Calculated properties

BaSrI₃Cl (space group R3m); HSE06 (remark: doubtful: the cell and its end members may not have kept one structure); BaSrCl₄–BaSrI₄ mixing energy (R-3m endmembers as reference) 52.24 meV atom⁻¹